First-principles data

When a Zn atom (neighbours O at 1.93, 1.95, 1.99 and 2.01 Å; nearest metal Zn at 2.86 Å; 4.47 Å from the defect) at an O vacancy holding two H (charge +1; as two H on metals; the missing O was bonded to 2 Ga and 1 Zn; nearest metals Zn at 1.8 Å, Ga at 1.9 Å, Ga at 2.2 Å, Ga at 3.0 Å and Ga at 3.3 Å) in amorphous ternary oxide containing gallium and zinc in a mole ratio of 2 to 1 is calculated with LAK on r2SCAN geometries (remark: a learned potential made the glass; the structure isn't a minimum in HSE06; the isotropic part lacks core polarization; this form is never the stable one in HSE06), the contact hyperfine coupling to the Zn-67 nucleus is -5.3 MHz, the smallest-magnitude ⁶⁷Zn A-tensor principal component is -1.7 MHz, the ⁶⁷Zn HFC tensor principal value of intermediate magnitude is -6.0 MHz and the ⁶⁷Zn hyperfine coupling Azz (largest-magnitude principal value) is -8.3 MHz.

When the aqueous cleavage of the Ga-O bond of Ga(OH)2(H2O)-OSn(OH)3 (a cluster model of an oxide of In, Ga, Zn or Sn, such as IGZO or ITO) by F⁻ (3 further explicit waters, etchant at 1 mol/L, a path on which the metal first binds the new group) is calculated with ωB97M-V/C-PCM//B3LYP-D4 (remark: this method missed its lab check; the change with temperature is unreliable; the metal has fewer neighbors than in many solids, so may react far more easily than its film; the metal may hold too few waters; ωB97M-V's barriers on metals are below measured ones; forms with a further bridge, which can be much lower, were left out), the log10 of the pseudo-first-order Eyring rate constant per bond in s⁻¹ at 80 °C and 1 mol/L etchant is 9.4.